Simulation summary

HSE06 ΔSCF on r2SCAN geometries gives F$_{O}$-V$_{Si}$ in α-quartz SiO$_{2}$ (P3$_{2}$21) (charge -3, atom: F with 1 Si at 1.58 Å, part of the defect) (remark: such values missed their lab check, which had only other elements; an unsure alignment) a F 1s XPS chemical shift vs. F on the O site (q = +1) of -6.01 eV.